| Formula | Space group | Method | Magnetic moment per atom [μB/atom] |
|---|---|---|---|
| VUB4 | Cmmm | DFT (PBE) | 0.11 |
| CeFe4Al8 | I4/mmm | DFT (PBE) | 0.00 |
| CoTa3 | I-42m | DFT (PBE) | 0.00 |
| FeK4Te3O12 | R-3m | DFT (r2SCAN) | 0.00 |